Calculated properties

Formula & Symmetry & System & Functional & Remark & Result & experiment \\
\hline
ordered Ta$_{0.1}$Nb$_{0.9}$ & P4/mmm, No. 123 & - & r²SCAN & - & unit-cell edge length a 3.300 Å; c lattice constant 16.50 Å; calculated density 9.399 g/cm^3; mean nearest-neighbor separation 2.855 Å; minimum distance from Nb to its nearest neighbors 2.851 Å; d$_{max}$ from Nb to its first coordination shell 2.866 Å & - \\
Ni$_{2}$Co$_{2}$RuSi$_{10}$ & R3m, No. 160 & - & r²SCAN & - & unit-cell edge length a 3.777 Å; c lattice constant 47.66 Å; calculated density 5.221 g/cm^3; mean nearest-neighbor separation 2.302 Å; minimum distance from Ru to its nearest neighbors 2.391 Å; d$_{max}$ from Ru to its first coordination shell 2.532 Å & - \\
ReMoTe$_{4}$ & P$\bar{6}$m2, No. 187 & at a pressure of 4 GPa & r²SCAN+rVV10 & - & unit-cell edge length a 3.539 Å; c lattice constant 13.23 Å; calculated density 9.173 g/cm^3; mean nearest-neighbor separation 2.688 Å; minimum distance from Re to its nearest neighbors 2.664 Å; d$_{max}$ from Re to its first coordination shell 2.664 Å & - \\
ordered AlAs$_{0.375}$Sb$_{0.625}$ & R3m, No. 160 & - & HSE & - & unit-cell edge length a 4.234 Å; c lattice constant 83.04 Å; calculated density 4.055 g/cm^3; mean nearest-neighbor separation 2.560 Å; minimum distance from Sb to its nearest neighbors 2.624 Å; d$_{max}$ from Sb to its first coordination shell 2.665 Å & - \\
Bi$_{4}$Au$_{2}$Ba & Cmmm, No. 65 & - & r²SCAN+D3(BJ) & - & unit-cell edge length a 4.704 Å; unit cell dimension b 18.90 Å; c lattice constant 4.651 Å; calculated density 10.98 g/cm^3; mean nearest-neighbor separation 2.977 Å & - \\
VTlF$_{8}$ & Amm2, No. 38 & - & HSE & - & unit-cell edge length a 7.024 Å; unit cell dimension b 6.257 Å; c lattice constant 6.214 Å; calculated density 4.954 g/cm^3; mean nearest-neighbor separation 1.900 Å; minimum distance from V to its nearest neighbors 1.703 Å & - \\
Ga$_{2}$AlCu$_{4}$BS$_{8}$ & C2, No. 5 & -1.5% (001) biaxial strain & HSE & - & unit-cell edge length a 7.333 Å; unit cell dimension b 9.978 Å; c lattice constant 7.563 Å; calculated density 4.129 g/cm^3; mean nearest-neighbor separation 2.158 Å; minimum distance from B to its nearest neighbors 1.949 Å & - \\
Ce3Co2Zn2 & C2/m & - & r²SCAN & - & unit-cell edge length a 11.30 Å; unit cell dimension b 3.500 Å; c lattice constant 7.537 Å; calculated density 7.793 g/cm^3; mean nearest-neighbor separation 2.530 Å; β angle of the conventional unit cell 106.9 ° & - \\
TiRhCoGe & R3m & - & GGA-PBEsol & - & unit-cell edge length a 4.207 Å; c lattice constant 10.27 Å; calculated density 8.940 g/cm^3; mean nearest-neighbor separation 2.553 Å; minimum distance from Co to its nearest neighbors 2.543 Å; d$_{max}$ from Co to its first coordination shell 2.587 Å & - \\
GeTiSe3 & R-3 & at 1.5 GPa & r²SCAN+D3(BJ) & - & unit-cell edge length a 6.320 Å; c lattice constant 18.91 Å; calculated density 5.442 g/cm^3; mean nearest-neighbor separation 2.414 Å; minimum distance from Ti to its nearest neighbors 2.607 Å; d$_{max}$ from Ti to its first coordination shell 2.612 Å & - \\
Mo$_{2}$O$_{2}$ICl$_{7}$ & P1, No. 1 & -1.5% (100) biaxial strain & r²SCAN+rVV10 & - & unit-cell edge length a 6.310 Å; unit cell dimension b 6.399 Å; c lattice constant 7.816 Å; calculated density 3.518 g/cm^3; mean nearest-neighbor separation 2.132 Å; minimum distance from O to its nearest neighbors 1.706 Å & - \\
Ru$_{2}$TaZrBa$_{4}$O$_{12}$ & R$\bar{3}$m, No. 166 & -0.5% (0001) biaxial strain & r²SCAN & - & unit-cell edge length a 5.851 Å; c lattice constant 28.78 Å; calculated density 7.097 g/cm^3; mean nearest-neighbor separation 2.171 Å; minimum distance from Ta to its nearest neighbors 2.010 Å; d$_{max}$ from Ta to its first coordination shell 2.010 Å & - \\
Rh3ReAs4 & Pm & +1% biaxial strain in the (001) plane & r²SCAN & - & unit-cell edge length a 5.741 Å; unit cell dimension b 3.563 Å; c lattice constant 6.184 Å; calculated density 10.43 g/cm^3; mean nearest-neighbor separation 2.453 Å; minimum distance from Rh to its nearest neighbors 2.456 Å & - \\
Zr$_{5}$Ge$_{3}$ & P6$_{3}$/mcm, No. 193 & at a pressure of 3 GPa & r²SCAN & - & unit-cell edge length a 8.023 Å; c lattice constant 5.570 Å; calculated density 7.209 g/cm^3; mean nearest-neighbor separation 2.751 Å; minimum distance from Zr to its nearest neighbors 2.739 Å; d$_{max}$ from Zr to its first coordination shell 3.522 Å & Zr5Ge3 (Mn5Si3 type, P63/mcm) at ambient pressure: a = 7.99 Å (at 31.2% Ge), density 7.29 g/cm³ (x-ray density) \\
AuCuNiSr & Pm, No. 6 & -0.5% (100) biaxial strain & r²SCAN & - & unit-cell edge length a 5.766 Å; unit cell dimension b 4.257 Å; c lattice constant 7.194 Å; calculated density 8.110 g/cm^3; mean nearest-neighbor separation 2.579 Å; minimum distance from Au to its nearest neighbors 2.496 Å & - \\
GeI3 & R-3 & - & HSE06+D3 & - & unit-cell edge length a 7.421 Å; c lattice constant 23.45 Å; calculated density 4.039 g/cm^3; mean nearest-neighbor separation 2.500 Å; minimum distance from I to its nearest neighbors 2.512 Å; d$_{max}$ from I to its first coordination shell 2.512 Å & - \\
NiMn$_{4}$Ta$_{5}$ & P4/mmm, No. 123 & at a pressure of 16 GPa & r²SCAN & - & unit-cell edge length a 2.996 Å; c lattice constant 14.92 Å; calculated density 14.67 g/cm^3; mean nearest-neighbor separation 2.586 Å & - \\
SnNiAu$_{2}$ & R3m, No. 160 & - & r²SCAN & - & unit-cell edge length a 4.295 Å; c lattice constant 13.80 Å; calculated density 12.91 g/cm^3; mean nearest-neighbor separation 2.573 Å; minimum distance from Au to its nearest neighbors 2.595 Å; d$_{max}$ from Au to its first coordination shell 2.990 Å & - \\
strontium metavanadate (SrV$_{2}$O$_{6}$) & P$\bar{3}$1m, No. 162 & - & HSE & - & unit-cell edge length a 4.958 Å; c lattice constant 5.361 Å; calculated density 4.154 g/cm^3; mean nearest-neighbor separation 1.931 Å & - \\
Na$_{2}$BeF$_{4}$ & I$\bar{4}$2m, No. 121 & - & r²SCAN & doubtful & unit-cell edge length a 5.460 Å; c lattice constant 5.623 Å; avg. NN distance at the Na site (12 neighbors) 2.598 Å & - \\
Mg2Pb2SnSe5 & I4/mmm & - & r²SCAN & - & unit-cell edge length a 4.208 Å; c lattice constant 29.32 Å; calculated density 6.245 g/cm^3; mean nearest-neighbor separation 2.777 Å; minimum distance from Sn to its nearest neighbors 2.857 Å; d$_{max}$ from Sn to its first coordination shell 2.976 Å & - \\
Fe4IrCoGe2 & P-4m2 & - & GGA-PBEsol & - & unit-cell edge length a 4.030 Å; c lattice constant 5.837 Å; calculated density 10.86 g/cm^3; mean nearest-neighbor separation 2.464 Å & - \\
Cs$_{3}$PSeS$_{2}$ & Cm, No. 8 & Cm configuration, 67% heteroatomic pairs & r²SCAN & - & unit-cell edge length a 7.881 Å; unit cell dimension b 11.04 Å; c lattice constant 6.859 Å; calculated density 3.795 g/cm^3; mean nearest-neighbor separation 2.738 Å & - \\
Ni$_{4}$CoMn$_{3}$ & P4/mmm, No. 123 & -3% (001) biaxial strain & GGA-PBEsol & - & unit-cell edge length a 2.351 Å; c lattice constant 14.71 Å; calculated density 9.362 g/cm^3; mean nearest-neighbor separation 2.351 Å; minimum distance from Co to its nearest neighbors 2.351 Å; d$_{max}$ from Co to its first coordination shell 2.474 Å & - \\
CdIr$_{3}$La$_{2}$Si$_{4}$ & P$\bar{4}$m2, No. 115 & at a pressure of 1.5 GPa & r²SCAN & - & unit-cell edge length a 4.267 Å; c lattice constant 10.09 Å; calculated density 9.759 g/cm^3; mean nearest-neighbor separation 2.602 Å; avg. NN distance at the Cd site (4 neighbors) 2.591 Å & - \\
ordered Ge$_{0.125}$Si$_{0.875}$ & Cm, No. 8 & -0.8% (010) biaxial strain & r²SCAN & - & unit-cell edge length a 12.71 Å; unit cell dimension b 3.881 Å; c lattice constant 6.637 Å; calculated density 2.773 g/cm^3; mean nearest-neighbor separation 2.344 Å; minimum distance from Ge to its nearest neighbors 2.381 Å & - \\
Sr2CdGeN & P21/m & -2% biaxial strain in the (001) plane & r²SCAN & - & unit-cell edge length a 7.439 Å; unit cell dimension b 3.761 Å; c lattice constant 9.122 Å; calculated density 5.103 g/cm^3; mean nearest-neighbor separation 2.416 Å; minimum distance from Cd to its nearest neighbors 2.162 Å & - \\
CsAlS2 & C2/c & -2.25% uniaxial strain along [010] & HSE & - & unit-cell edge length a 7.716 Å; unit cell dimension b 12.17 Å; c lattice constant 5.798 Å; calculated density 2.949 g/cm^3; mean nearest-neighbor separation 2.603 Å; minimum distance from Cs to its nearest neighbors 3.655 Å & - \\
V$_{2}$ZrN & Cmmm, No. 65 & at a pressure of 15 GPa & r²SCAN & - & unit-cell edge length a 4.483 Å; unit cell dimension b 7.873 Å; c lattice constant 2.827 Å; calculated density 6.894 g/cm^3; mean nearest-neighbor separation 2.038 Å; minimum distance from Zr to its nearest neighbors 2.242 Å & - \\
Sn$_{6}$Ge$_{5}$Si & P3m1, No. 156 & - & r²SCAN & - & unit-cell edge length a 4.301 Å; c lattice constant 21.44 Å; calculated density 5.334 g/cm^3; mean nearest-neighbor separation 2.614 Å & - \\
NiCrW & Imma, No. 74 & -1% (010) biaxial strain & r²SCAN & - & unit-cell edge length a 4.522 Å; unit cell dimension b 4.816 Å; c lattice constant 6.758 Å; calculated density 13.29 g/cm^3; mean nearest-neighbor separation 2.443 Å; minimum distance from Cr to its nearest neighbors 2.261 Å & - \\
Cr$_{2}$MoGe & Ama2, No. 40 & - & r²SCAN & - & unit-cell edge length a 4.658 Å; unit cell dimension b 6.659 Å; c lattice constant 6.670 Å; calculated density 8.751 g/cm^3; mean nearest-neighbor separation 2.394 Å; minimum distance from Mo to its nearest neighbors 2.337 Å & - \\